DFT results

[r2SCAN disordered spins] CoNb [Pm-3m], transition: Curie: MFA Curie temperature from disordered spin configurations = 542 K